First-principles data

[HSE06 on r²SCAN geometries] SiGe (space group F-43m) doped with 3.7×10²⁰ cm⁻³ Bi occupying 1.56% of the Si sublattice, long-range-ordered alloy, regularly spaced neutral dopants, constrained to the pristine r2SCAN cell, no SO coupling (remark: not checked against measurements): number of free electrons per dopant = 1, computed band gap of the undoped host = 1.092 eV
[TASK on r²SCAN geometries] InAs (space group F-43m) doped with 2.8×10²⁰ cm⁻³ Se occupying 1.56% of the As sublattice, ordered neutral dopants, r2SCAN+rVV10 lattice parameters of the pristine host, spin-orbit coupling neglected (remark: not checked against measurements): number of free electrons per dopant = 1
[r2SCAN meta-GGA] In-site-doped In2O3 (Ia-3) with [Ge]/([Ge] + [In]) = 3.12% (9.5×10²⁰ cm⁻³), uncharged dopants in a regular array, each next to 6 oxygen atoms, r2SCAN lattice as before doping, point symmetry -3 at the dopant, SOC ignored (remark: not checked against measurements; another form is close in energy, and other methods may prefer it): number of free electrons per dopant = 1
[HSE06 on r²SCAN geometries] As-doped Si3Ge (P-4m2, 1.5×10²¹ cm⁻³, 4.17% of Si sites substituted), ordered alloy, periodic array of neutral dopants, site beside 2 Si and 2 Ge, at the undoped r2SCAN lattice, site symmetry mm2, no spin-orbit coupling (remark: not checked against measurements; another form is close in energy, and other methods may prefer it): number of free electrons per dopant = 1
[r2SCAN meta-GGA] InGaZnO4 (R3m) doped with tin to 4.9×10²⁰ atoms/cm³ (4% of the indium sites), crystalline, separate Ga and Zn layers, periodic dopants (q = 0), undoped r2SCAN cell, w/o SOC (remark: not checked against measurements): number of free electrons per dopant = 1
[r2SCAN meta-GGA] InGaZnO4 (R3m) doped with antimony to 7.7×10²⁰ atoms/cm³ (6.25% of the zinc sites), crystal with separate Ga and Zn layers, neutral dopants in a periodic supercell, undoped r2SCAN lattice parameters, Cs site symmetry, without SOC (remark: not checked against measurements; one dopant per cell can't show mixed charge states): number of free electrons per dopant = 1
[r2SCAN meta-GGA] heavily hydrogen-doped SnO2 (P42/mnm) with 1.56% oxygen-site substitution (8.6×10²⁰ cm⁻³), periodic charge-neutral doping, pristine r2SCAN lattice constants, SOC not included (remark: not checked against measurements): number of free electrons per dopant = 1
[HSE06 on r²SCAN geometries] Si-substituted InGaZnO4 (R3m, 25% of the Zn sublattice, 3.1×10²¹ cm⁻³), crystalline, separate Ga and Zn layers, periodic dopants (q = 0), undoped r2SCAN cell, w/o SOC (remark: not checked against measurements): number of free electrons per dopant = 2, computed band gap of the undoped host = 2.996 eV
[LAK on r²SCAN geometries] InGaZnO4 (R3m) with F on 2.78% of the O sites (1.4×10²¹ cm⁻³), crystal with Ga and Zn in separate layers, periodic array of neutral dopants, site beside 1 Ga and 3 Zn, at the undoped r2SCAN lattice, site symmetry m, no spin-orbit coupling (remark: not checked against measurements; another form is close in energy, and other methods may prefer it): number of free electrons per dopant = 1
[TASK on r²SCAN geometries] Bi-doped Si (Fd-3m, 3.12 at.% substitutional Bi, 1.5×10²¹ cm⁻³), periodic charge-neutral doping, pristine r2SCAN lattice constants, SOC not included (remark: not checked against measurements): number of free electrons per dopant = 1
[LAK on r²SCAN geometries] InP (space group F-43m) doped with 7.3×10²⁰ cm⁻³ S occupying 3.7% of the P sublattice, ordered neutral dopants, r2SCAN+rVV10 lattice parameters of the pristine host, spin-orbit coupling neglected (remark: not checked against measurements): number of free electrons per dopant = 1
[TASK on r²SCAN geometries] InGaZnO4 (R3m) doped with zirconium to 4.9×10²⁰ atoms/cm³ (4% of the gallium sites), crystalline, separate Ga and Zn layers, periodic dopants (q = 0), undoped r2SCAN cell, w/o SOC (remark: not checked against measurements): number of free electrons per dopant = 1
[LAK on r²SCAN geometries] hexagonal GaN (P63mc) with Ge substituting for 6.25% of the Ga atoms (2.7×10²¹ cm⁻³), periodic charge-neutral doping, pristine r2SCAN lattice constants, SOC not included (remark: not checked against measurements): number of free electrons per dopant = 1
[r2SCAN meta-GGA] InAs (space group F-43m) doped with Ge to 1.1×10²¹ cm⁻³ (6.25% substitution of In), ordered neutral dopants, r2SCAN+rVV10 lattice parameters of the pristine host, spin-orbit coupling neglected (remark: not checked against measurements): number of free electrons per dopant = 1
[r²SCAN on r²SCAN+rVV10 geometries] 2H-MoSe2 (P63/mmc) with Cl on 6.25% of the Se sites (2.0×10²¹ cm⁻³), bulk layered crystal, periodic array of neutral dopants, at the undoped r2SCAN+rVV10 lattice, no spin-orbit coupling (remark: not checked against measurements; one dopant per cell can't show mixed charge states): number of free electrons per dopant = 1
[LAK on r²SCAN geometries] Sb-doped 3C-SiC (F-43m) with 6.25% of the Si sites substituted (3.0×10²¹ cm⁻³), periodic charge-neutral doping, pristine r2SCAN lattice constants, SOC not included (remark: not checked against measurements): number of free electrons per dopant = 1
[TASK on r²SCAN geometries] GaAs (F-43m) with S on 6.25% of the As sites (1.4×10²¹ cm⁻³), periodic array of neutral dopants, at the undoped r2SCAN lattice, no spin-orbit coupling (remark: not checked against measurements): number of free electrons per dopant = 1
[TASK on r²SCAN geometries] GaAs (F-43m) with Se on 3.7% of the As sites (8.1×10²⁰ cm⁻³), periodic array of neutral dopants, at the undoped r2SCAN lattice, no spin-orbit coupling (remark: not checked against measurements): number of free electrons per dopant = 1
[TASK on r²SCAN geometries] diamond-structure Ge (Fd-3m) in which Te replaces 1.56% of the atoms (N_Te = 6.8×10²⁰ cm⁻³), periodic charge-neutral doping, pristine r2SCAN lattice constants, SOC not included, using the L-valley conduction band edge (remark: not checked against measurements): number of free electrons per dopant = 2
[TASK on r²SCAN geometries] Hf-substituted InGaZnO4 (R3m, 11.1% of the Ga sublattice, 1.4×10²¹ cm⁻³), crystalline, separate Ga and Zn layers, periodic dopants (q = 0), undoped r2SCAN cell, w/o SOC (remark: not checked against measurements): number of free electrons per dopant = 1
[HSE06 on r²SCAN geometries] GaAs (space group F-43m) doped with 6.9×10²⁰ cm⁻³ S occupying 3.12% of the As sublattice, periodic charge-neutral doping, pristine r2SCAN lattice constants, SOC not included (remark: not checked against measurements): number of free electrons per dopant = 1, computed band gap of the undoped host = 1.304 eV
[LAK on r²SCAN geometries] β-Ga2O3 (space group C2/m) doped with 9.5×10²⁰ cm⁻³ Ge substituting for 2.5% of the Ga, charge-neutral periodic doping, site bonded to 4 oxygen atoms, cell fixed to the undoped r2SCAN lattice, dopant site symmetry m, no spin-orbit interaction (remark: not checked against measurements; another form is close in energy, and other methods may prefer it): number of free electrons per dopant = 1
[HSE06 on r²SCAN geometries] SiGe (space group F-43m) doped with 3.7×10²⁰ cm⁻³ Sb occupying 1.56% of the Ge sublattice, long-range-ordered alloy, regularly spaced neutral dopants, constrained to the pristine r2SCAN cell, no SO coupling (remark: not checked against measurements): number of free electrons per dopant = 1, computed band gap of the undoped host = 1.092 eV
[TASK on r²SCAN geometries] Sc-substituted InGaZnO4 (R3m, 25% of the Zn sublattice, 3.1×10²¹ cm⁻³), crystalline, separate Ga and Zn layers, periodic dopants (q = 0), undoped r2SCAN cell, w/o SOC (remark: not checked against measurements): number of free electrons per dopant = 1